DFT (PBEsol) predicts that Al2Ga2P2BiSb (Pmm2) has a volume per atom of 24.9 Å3/atom.

DFT (r2SCAN) predicts that SnIn4 (C2/m) (+1.5% (001) biaxial strain) has a volume per atom of 27.0 Å3/atom.

DFT (r2SCAN) gives CsRbV2N4 (F-43m) (+1% uniaxial strain along [110]) a volume per atom of 17.8 Å3/atom.

DFT (PBEsol) predicts that CuInGa4S8 (P-42m) has a volume per atom of 20.8 Å3/atom.